First-principles data

OFR2 gives SrSi2 (R-3m) a D(E) averaged from about 0.2 eV below to about 0.2 eV above EF of 0.170 states/eV per atom and an energy relative to the I41/amd phase of 13.54 meV/atom.

rev-vdW-DF2 gives ordered Sn0.5Ge0.2Si0.3 (R3m) (P = 3 GPa) a D(E) averaged from about 0.2 eV below to about 0.2 eV above EF of 0.178 states/eV per atom.

r²SCAN predicts that B2Al3P3Sb2 (R3m) has a D(E) averaged from about 0.2 eV below to about 0.2 eV above EF of 0.120 states/eV per atom.

r²SCAN predicts that Hf2MoPt (Fm-3m) has a D(E) averaged from about 0.2 eV below to about 0.2 eV above EF of 0.319 states/eV per atom and an average vF of 4.400 10⁵ m/s.